First-principles data

compound & symmetry & system & functional & remark & result \\
\hline
Sr2Ni2GeSi & P4mm & - & LDA & - & calculated bandgap 0.0 eV \\
monoclinic LaVOSe2 & C2/m, No. 12 & (010) slab, 7.8 Å film & HSE06 & - & IP 4.5 eV \\
CdZn3Te4 & Cm & (010) surface, 4.4 Å film & HSE06 & - & calculated bandgap 3.1 eV \\
GdRu4Sn6 & I-42m & - & HISS & - & net magnetic moment μ 0.6 μB per atom \\
MgSO4 & I-4 & (100) surface, 5.2 Å film & HSEsol & - & calculated bandgap 7.3 eV \\
orthorhombic GeSi5 & Amm2, No. 38 & - & LDA & - & calculated widest band gap in the vicinity of the Fermi level 0.371 eV; calculated HOMO-LUMO gap 0.371 eV \\
tetragonal La2AgCu4Ge3 & P-4m2, No. 115 & neutral Ge on the Cu site (Ge_Cu) (site 2 of 3), 30-atom cell, from the pure elements & r2SCAN & - & E_f 0.7 eV \\
monoclinic Sn4Ge4Se5Te3 & Pm, No. 6 & two-dimensional crystal, 1 layer & PET-MAD-S 1.6 (machine-learned potential) & doubtful: it includes the strain energy of another functional's geometry & ΔE_f -0.2 eV atom⁻¹ \\